Calculated properties

r²SCAN gives CsGdO2 (cesium gadolinium oxide) (R-3m) a density of 6.99 g/cm³, an energy above competing phases of -45 meV/atom and a cohesive energy of 5.40 eV/atom. r²SCAN predicts that lithium potassium molybdate (Cc) has a density of 2.95 g/cm³, an energy above competing phases of 0 meV/atom and a cohesive energy of 5.08 eV/atom. r²SCAN+rVV10 gives DyZrSb (dysprosium zirconium antimonide) (I4/mmm) a density of 8.32 g/cm³, an energy above competing phases of -21 meV/atom and a states at Fermi level of 0.93 per eV per atom. r²SCAN predicts that CsLiH2 (cesium lithium hydride) (Pmna) has a density of 1.87 g/cm³ and a cohesive energy of 2.04 eV/atom. PBE gives intermetallic ThOs (Pm-3m) a density of 15.44 g/cm³, an energy above competing phases of 181 meV/atom, a cohesive energy of 7.44 eV/atom and a states at Fermi level of 0.81 per eV per atom. r²SCAN+rVV10 predicts that intermetallic BaPt (Cmcm) has a density of 9.56 g/cm³, an energy above competing phases of 44 meV/atom, a cohesive energy of 4.98 eV/atom and a states at Fermi level of 0.09 per eV per atom. r²SCAN predicts that K2CdF4 (potassium cadmium fluoride) (Pbam) has a density of 3.68 g/cm³, an energy above competing phases of 0 meV/atom and a cohesive energy of 3.67 eV/atom. r²SCAN predicts that TaNbC2 (tantalum niobium carbide) (I4_1/amd) has a density of 11.06 g/cm³, an energy above competing phases of 22 meV/atom, a cohesive energy of 8.07 eV/atom and a states at Fermi level of 0.32 per eV per atom. r²SCAN+rVV10 predicts that potassium tetrachloroplatinate(II) (P4/mmm) has a density of 3.52 g/cm³, an energy above competing phases of 16 meV/atom and a cohesive energy of 3.50 eV/atom. Experimentally, K2PtCl4 (P4/mmm) has a density of 3.38 g/cm³ (tetragonal, 298 K). r²SCAN gives NdFeSi (neodymium iron silicide) (P4/nmm) (spin-unpolarized) a density of 6.61 g/cm³ and a states at Fermi level of 0.942 per eV per atom. r²SCAN+D4 predicts that yttrium oxychloride (R-3m) has a density of 4.00 g/cm³ and an energy above competing phases of -106 meV/atom. r²SCAN predicts that half-Heusler LaAuPb has a density of 10.30 g/cm³, an energy above competing phases of -95 meV/atom, a cohesive energy of 4.27 eV/atom and a states at Fermi level of 0.01 per eV per atom.